[DFT (r2SCAN)] tetragonal Mo5Si3 in No. 140, (100) face: work function = 4.1 eV
[DFT (PBEsol)] rhombohedral ordered Zr0.5Ti0.5N in No. 166, (10-14) face: work function = 2.6 eV
[DFT (r2SCAN)] orthorhombic TaReB in No. 51, (311) face: work function = 4.8 eV
[DFT (r2SCAN)] hexagonal SrHgZn4 in No. 187, (11-22) face: work function = 3.6 eV
[DFT (r2SCAN)] Ca2MgPd3 in R-3m, (11-23) surface: work function = 3.2 eV
[DFT (PBEsol)] rhombohedral V3W in No. 166, (24-61) face: work function = 4.1 eV
[DFT (r2SCAN)] Ba2PbBiO6 in C2/m, (10-1) surface: work function = 3.9 eV
[DFT (r2SCAN)] TiPdPb in F-43m, (210) surface: work function = 4.3 eV
[DFT (r2SCAN)] orthorhombic K4NaAlP2 in No. 72, (010) face: work function = 2.5 eV
[DFT (PBEsol)] Fe2Al2SiB6 in Cmmm, (101) surface: work function = 4.4 eV
[DFT (PBEsol)] orthorhombic ScMoBC in No. 63, (131) face: work function = 3.8 eV
[DFT (r2SCAN)] hexagonal Hf5Al3N in No. 193, (11-20) face: work function = 4.5 eV
[DFT (r2SCAN)] hexagonal MgHg2 in No. 180, (0001) face: work function = 3.9 eV
[r2SCAN+rVV10] orthorhombic La2RuCN2 in No. 71, (112) face: work function = 2.9 eV
[r2SCAN+rVV10] monoclinic TaAs2 in No. 12, (10-1) face: work function = 5.1 eV
[DFT (r2SCAN)] hexagonal Laves phase WBe2, (11-20) face: work function = 4.9 eV
[DFT (r2SCAN)] BaCu2Zn9 in I41/amd, (110) surface: work function = 3.2 eV
[r2SCAN+rVV10] tetragonal ZnGaAl2 in No. 123, (210) face: work function = 4.4 eV
[DFT (r2SCAN)] monoclinic Nd2CoGe2 in No. 12, (20-1) face: work function = 2.5 eV
[DFT (r2SCAN)] orthorhombic Ru5Si3 in No. 55, (201) face: work function = 4.9 eV
[DFT (r2SCAN)] WFe2Zn in Fm-3m, (210) surface: work function = 4.3 eV
[DFT (r2SCAN)] hexagonal Co3Ir in No. 194, (20-21) face: work function = 4.9 eV
[DFT (r2SCAN)] rhombohedral Sc3B4S in No. 166, (0001) face: work function = 5.4 eV
[DFT (PBEsol)] orthorhombic HoScMg in No. 62, (210) face: work function = 3.5 eV
[r2SCAN+rVV10] trigonal BaSn2S2 in No. 164, (01-11) face: work function = 4.3 eV
[DFT (r2SCAN)] tetragonal ordered Ba0.5Sr0.5AgO2 in No. 123, (103) face: work function = 3.8 eV
[DFT (r2SCAN)] Cu3GaS4 in P2221, (120) surface: work function = 5.8 eV
[DFT (r2SCAN)] CuAu-type NiPt, (201) face: work function = 4.8 eV
[DFT (r2SCAN)] tetragonal La2MgC4 in No. 127, (102) face: work function = 2.5 eV
[DFT (r2SCAN)] tetragonal ScGa2Al in No. 123, (111) face: work function = 4.3 eV
[DFT (r2SCAN)] orthorhombic AcPb3 in No. 63, (010) face: work function = 4.1 eV
[DFT (r2SCAN)] CsZn2As2 in I4/mmm, (001) surface: work function = 1.6 eV